compound; system; method; remark; net Ni growth per cycle (200 °C) [atoms/nm²]; net Si growth per cycle (200 °C) [atoms/nm²]; net Ni growth per cycle (300 °C) [atoms/nm²]; net Si growth per cycle (300 °C) [atoms/nm²]
thermally activated atomic layer deposition of NiSi on (111)-oriented, Ni/Si-terminated NiSi via alternating pulses of Ni(tmeda)Cl2 (first) and SiH2I2 (second); doses: 10 Pa for 2 s then 100 Pa for 10 s, with 5 s purges, tmeda: tetramethylethylenediamine; a mean-field microkinetic model on RPBE//rev-vdW-DF2 (worse than guessing on published processes); "this model missed its lab check; growth from the precursor alone may be false; the model has no sink for the precursor's carbon, so any that stays limits growth; some by-products' volatility is assumed; the precursor may be bound too weakly, as this method favours another spin; no growth of NiSi; that may be false, as this functional puts deposition too far uphill"; 0.00; 0.00; 0.13; 0.065